A (213) slab of ε-zirconium dihydride (I4/mmm, tetragonal) was studied in r2SCAN, where its vacuum work function equals 3.30 eV. The (221) surface of TaO (Pm-3m) was studied in r2SCAN, where its vacuum work function equals 3.75 eV. A (001) slab of P14 Pd1 Tb15 (I4/m, tetragonal) was studied in r2SCAN, where its vacuum work function equals 3.65 eV. A (100) slab of N9 Nb2 Ti7 (Fm-3m, cubic) was studied in r2SCAN, where its vacuum work function equals 2.95 eV.